DFT results

HISS + one-dimensional multiphonon theory with HSE06 coupling run on monoclinic hafnium oxide (space group No. 14), Li_i–Sn_Hf pair, spin state with total moment 0 μB for defect charge +1 and 1 μB for defect charge 0 (remark: one charge is never the lowest (negative U); from an extrapolated curve; near or past the s-wave limit, so it only shows fast capture; such values missed their lab check badly, and real capture can be far faster) finished: direct multiphonon-emission cross section for conduction-band electron capture at 300 K, q = +1 = 6.6e-13 cm²
r2SCAN+rVV10 run on beta-Ga2O3 (010) (clean surface), Cl atom (bonded to Ga of the surface) of reacted SiH2Cl2 (split into SiH2 (on O) and 2 × Cl (on Ga)), areal coverage of 0.73 per square nanometer (remark: the surface is metastable, as it has a lower form; other products may be lower) finished: distance from adsorbate Cl to the bonded surface Ga atom = 2.14 angstrom, height above the topmost non-hydrogen atom of the adsorbate-free surface = 2.0 angstrom
rev-vdW-DF2//r2SCAN+rVV10 run on O-adsorbed Ir(100) (θ = 27.2 O/nm², initially adsorbate-free surface), reaction O(g) → O(surface), simulation cell with a 1.18 nm² cross-section parallel to the surface (remark: r2SCAN+rVV10 missed its lab check; a rebuilt layer, which a real surface needn't reach) finished: average ΔE of reaction over the coverage range from zero to the present coverage = -4.41 eV
TASK on r2SCAN geometries run on MgZnO2:Sb (space group Pmc2₁) with Sb substituting 6.25% of Mg, [Sb_Mg] = 1.3×10²¹ cm⁻³, ordered (non-random) alloy, ordered array of neutral dopants, undoped-host r2SCAN cell, site point group Cs, SOC off (remark: not checked against measurements; another form is close in energy, and other methods may prefer it) finished: dopant-induced energy shift of the lowest-lying state split from the valence-band edge = -0.117 eV, spectral weight of the lowest VBM-derived level = 45 %, ΔE on doping of the 2nd-lowest split VBM level = 0.113 eV, spectral weight of the second-lowest VBM-derived level = 38 %
r2SCAN run on amorphous In-Zn oxide (In:Zn = 1:1), O atom (bonded to 3 In and 1 Zn at 2.05 to 2.31 Å), defect-free, quenched sample 7 (remark: such values missed their lab check; a learned potential made the glass) finished: ¹⁷O NMR quadrupolar coupling parameter C_Q = -1.95 MHz, asymmetry η_Q of the quadrupole coupling tensor = 0.54
HSE06 on r2SCAN geometries run on AlAs (aluminum arsenide) (space group No. 216), aluminum vacancy in the core of the 30° Al-core Shockley partial, Burgers vector 1/6⟨112⟩, line along ⟨110⟩, glide plane (111), core structure: glide set, with its core atoms paired along the line, one defect per 16.1 Å of line (remark: not checked against measurements) finished: stable q (core site, E_F − E_V = E_g/2) = 1 e, most stable charge state in the bulk with the Fermi level at mid-gap = -2 e, ε(+3/+1) − E_VBM in the bulk = 0.50 eV, ε(+1/-1) − E_VBM in the bulk = 0.79 eV, ε(-1/-2) − E_VBM in the bulk = 1.03 eV, ε(-2/-3) − E_VBM in the bulk = 1.37 eV
HSE06 run on interstitial oxygen close to the interface between Al2SiO5 and GaN(0001), 1.3 Å into the GaN from interface 2, the N face, (000-1), of GaN against Al2SiO5, bonded to 4 Ga at charge +2, bonded to 3 Ga at charge -2 (remark: one site in one model; a metastable level; includes a wider rearrangement of the stack; the defect moves or rebonds away from this site; its depth differs with its charge; this method missed its lab check) finished: thermodynamic charge transition level ε(+2/+1) referenced to the GaN valence band maximum = 1.64 eV, thermodynamic transition level (+2/+1), energy below the conduction band edge of GaN = 1.57 eV, (+2/+1) charge transition level above the a-Al2SiO5 VBM = 2.59 eV, E_CBM(a-Al2SiO5) − ε(+2/+1) = 3.12 eV
r2SCAN-D4//ωB97X-D3(BJ) run on the gas-phase dissociative ionization e⁻ + Mo(NCMe)2 → Mo(NCMe) + MeCN⁺ + 2 e⁻, NCMe: acetonitrile (remark: not checked against measurements) finished: E_th (thermochemical, 0 K) = 13.58 eV
HSE06 run on wurtzite gallium nitride, Mn_Ga–F_N pair, charge -1, spin 5/2, about C1 symmetry, nucleus: Ga with 4 N at 1.92 to 1.95 Å, 3.24 Å from the atom with the most spin (remark: the isotropic part lacks core polarization) finished: ⁶⁹Ga A-tensor eigenvalue of least magnitude = 9.09 MHz, middle principal value of A(⁶⁹Ga) by magnitude = 9.77 MHz, largest-magnitude principal value of the ⁶⁹Ga hyperfine tensor = 11.5 MHz
HSE06 on r2SCAN+rVV10 geometries run on polar orthorhombic (Pca21) Hf0.5Zr0.5O2 with Sr on 6.25% of the cation sites and compensating vacancies on 3.12% of the O sites, clamped to the polar phase's (111) plane at 0% biaxial strain, in its own lowest orientation, one quasi-random Hf15Zr15Sr2O62 cell (remark: not checked against measurements) finished: total energy difference with respect to the Pca2_1 ferroelectric film = -0.2 meV per formula unit
rev-vdW-DF2 run on H2* + I* → HI* + H* step on the Hf/N-terminated (100) facet of HfN (remark: this method missed its lab check; freeing the products takes more than this barrier; the path's real top is probably higher; only an estimate, as no saddle converged; a reactant or product has no intact minimum) finished: ΔE‡ from the separately adsorbed reactants = 1.96 eV
rev-vdW-DF2 run on reaction C2H2* → CHC* + H* on Si-terminated ZrSi2(021) (axes c < a < b) (remark: this method missed its lab check) finished: E_a from the adsorbed reactant = 0.86 eV, TS energy vs. gas-phase reactant = -1.68 eV